crystal, space group, case, functional, remark, result, measured
tetragonal lanthanum indium germanide La₃In₄Ge, No. 140, -, HSE03, doubtful: the cell's symmetry or starting geometry may have kept it from a lower structure, average DOS within approximately ±0.4 eV of the Fermi level 0.542 states/eV per atom, -
trigonal ordered Hf₁.₅Zr₁.₅C₂N, No. 164, "neutral V(Zr) (next to 3 C and 3 N), 36-atom cell, μ_i = μ_i(pure element)", r2SCAN+D3(BJ)-ATM, -, ΔE_f 6.69 eV, -
rhombohedral LaSeTeTl (112̄0), No. 160, film 6.7 angstroms in thickness, GGA-PBEsol, -, γ_surf 0.61 J/m2, -
hexagonal lanthanum platinum arsenide La₂PtAs₂ (101̄0), No. 194, film 7.5 angstroms in thickness, r²SCAN, -, average DOS within approximately ±0.2 eV of the Fermi level 0.337 states/eV per atom, -
monoclinic cadmium mercury zinc telluride Cd₃HgZn₃Te₇, No. 8, "Mn(Zn) (site 2 of 3), substituted fraction x = 1/9", WC, -, computed maximum bandgap in the neighbourhood of the Fermi energy 0.429 eV; computed gap between the highest occupied and lowest unoccupied levels 0.429 eV, -
orthorhombic AgInSe₂ (100), -, film 7.3 angstroms in thickness, r2SCAN+rVV10, -, computed lowest direct band-gap energy E_dir 1.548 eV, bulk AgInSe2 (I-42d): band gap 1.18 eV
tetragonal intermetallic Sr₂Cu (101), No. 140, film 10.3 angstroms in thickness, HISS, doubtful: it includes the strain energy of another functional's geometry, γ_surf 0.37 J/m2, -
trigonal AsBr₆CdTl, No. 149, -, SevenNet-l3i5 (machine-learned potential), without LO-TO splitting, maximum zone-center phonon frequency (no LO-TO splitting) 170 cm^-1, -
hexagonal intermetallic CrNi₇, No. 187, "Au(Ni) (site 3 of 3), substituted fraction x = 1/21", PBEsol+DMFT, -, maximum PM-phase persistent d-shell moment 2.433 μB; largest equal-time local magnetic moment of any d shell 3.042 μB, -
tetragonal ordered LaAs₀.₅Sb₀.₅ (110), No. 123, film 9.4 angstroms in thickness, HSE06, doubtful: it includes the strain energy of another functional's geometry, γ_surf 0.53 J/m2, -
rhombohedral rubidium sodium gold antimonide Rb₃Na₂AuSb₂, No. 166, -, PET-MAD-S 1.6 (machine-learned potential), -, G_H 9.51 GPa; Hill Young's modulus E_H 24.48 GPa; elastic stiffness constant C11 33.91 GPa; elastic stiffness constant C12 13.33 GPa; elastic stiffness constant C13 8.55 GPa; elastic stiffness constant C33 43.83 GPa, -
Cd2HgSeTe2, Cm, "neutral Cd-on-Hg antisite, 36-atom cell, from the pure elements", GGA-PBEsol, -, ΔE_f -0.56 eV, -
tetragonal titanium tungsten chromium nitride TiW₂CrN₂ (110), No. 99, film 4.2 angstroms in thickness, r²SCAN, -, average DOS within approximately ±0.2 eV of the Fermi level 0.623 states/eV per atom, -
ScHfTe4, P2/m, "Zr substituting for Hf, 1 in 4", r2SCAN+SOC, doubtful: it includes the strain energy of another functional's geometry, substitution energy E_sub -0.18 eV, -
Ca8Mg2In, Imm2, -, HSE06, -, computed band gap E_g 0.00 eV, -
orthorhombic intermetallic V₅Cr, No. 65, -, MS-PBEl, -, average DOS within approximately ±0.2 eV of the Fermi level 1.355 states/eV per atom, -